Computed values

ZrC (zirconium carbide) (space group No. 225), migration of the Au interstitial | r2SCAN | net atomic charge of Au from Bader analysis, lowest-energy state: -1.03 e | local magnetic moment on Au in the most stable configuration: 0 μ_B | relaxation volume in the lowest-energy state: 28.7 Å3 | minimum Au-Zr distance in the ground state: 2.60 angstrom | minimum Au-C distance in the ground state: 2.67 angstrom
RuSi (ruthenium monosilicide) (space group No. 221), Au diffusion by exchange with a vacancy, on Si's site, paired with a vacancy of Si | r2SCAN | QTAIM (Bader) net atomic charge of Au at the saddle point: -0.29 e | magnetic moment of Au at the transition state: 0 μ_B | relaxation volume at the saddle point: 8.5 Å3 | shortest Au–Ru separation in the transition-state geometry: 2.43 angstrom
IrSi (iridium monosilicide) (space group No. 62), Au dopant on an Ir site | r2SCAN | partial charge on gold from Bader analysis: -0.70 e | local magnetic moment on Au: 0 μ_B | trace of the relaxation volume tensor: 4.3 Å3 | shortest Au-Si interatomic distance: 2.51 angstrom | shortest Au-Ir interatomic distance: 2.78 angstrom